Computed values

compound	case	method	remark	Ga 2p BE shift vs. mean Ga BE of the defect-free film [eV]
amorphous InGaZnO4 quenched at 270 K/ps	Ga atom (neighbours O at 1.84, 1.90 and 1.92 Å; H at 1.61 Å; nearest metal Zn at 3.08 Å; 1.62 Å from the defect) at an O vacancy holding two H (charge 0; as two H on metals; the missing O was bonded to 2 Ga and 1 Zn; nearest metals Zn at 1.8 Å, Ga at 2.0 Å, Ga at 2.2 Å, In at 3.6 Å and Zn at 3.7 Å)	LAK ΔSCF on r2SCAN geometries	not checked against measurements; a learned potential made the glass; includes a lasting rearrangement of the glass	0.03